Simulation summary

Task: estimate the HSE06 + spin-orbit coupling result for Al0.75Ga0.25N/In0.3125Al0.6875N on GaN(0001).
Answer: conduction band offset E$_{c}$(In$_{0.3125}$Al$_{0.6875}$N) − E$_{c}$(Al$_{0.75}$Ga$_{0.25}$N) -1.167 eV, calculated band gap E$_{g}$ of Al$_{0.75}$Ga$_{0.25}$N 4.544 eV and calculated band gap E$_{g}$ of In$_{0.3125}$Al$_{0.6875}$N 2.908 eV

Task: estimate the r²SCAN+rVV10 result for corundum-type Mg$_{4}$Nb$_{2}$O$_{9}$(0001) covered by cubic TiRu(111) (remark: this method failed a lab check: work of separation).
Answer: ideal work of separation 1.66 J m-2